Computed values

## Ba₃SrH₆N₂Se₁₂ [P-6], under 2 GPa pressure
r²SCAN results
calculated smallest direct gap: 0.485 eV

## Hf5NbN6 [C2/m], +2% uniaxial strain along [100]
MACE-MPA-0 (machine-learned potential) results
volume: 12 Å³/atom

## MgZnSiO₄ [Imma]
GGA-PBE results
remark: doubtful: it includes the strain energy of another functional's geometry
formation energy: -2.3 eV/atom

## Mg₂Co₃Cu₃C₂ [P-4m2], under 7.5 GPa pressure
PET-OMat-S (machine-learned potential) results
volume: 11 Å³/atom

## Mo₂NbW₂C₅ [R-3m], under 10 GPa pressure
GGA-PBEsol results
lattice constant a: 3.053 Å
lattice constant c: 37.51 Å
density: 11.73 g/cm³
mean distance to the nearest neighbour: 2.148 Å
mean distance from the Mo site to its 6 nearest neighbours: 2.160 Å

## HfNiPb₅ [P4/mmm]
GGA-PBE results
density: 11.56 g/cm³
mean distance to the nearest neighbour: 3.006 Å
lattice constant a: 4.704 Å
lattice constant c: 8.262 Å
mean distance from the Pb site to its first shell of neighbours: 3.298 Å

## MgTi₄O₈ [R-3m], +1.5% equibiaxial strain in (0001)
GGA-PBEsol results
density of states within about 0.4 eV of the Fermi level: 0.328 states/eV per atom
energy relative to the unstrained cell: 4.899 meV/atom
mean in-plane stress, positive in tension: 4.757 GPa

## Co₂Ni₂GeSi₃ [Pm], under uniaxial strain of -1% in the [001] direction
GGA-PBE results
density of states within about 0.2 eV of the Fermi level: 0.342 states/eV per atom